formula	symmetry	system	method	remark	equilibrium activation energy of diffusion by N vacancies, from its most stable site (Zr-rich) [eV]	equilibrium activation energy of diffusion by N vacancies, from its most stable site (N-rich) [eV]
ZrN	Fm-3m	tin impurity atoms dissolved, rich limits set by the pure elements or spontaneous vacancies, ignoring other compounds	r2SCAN	this method missed its lab check	3.64	10.29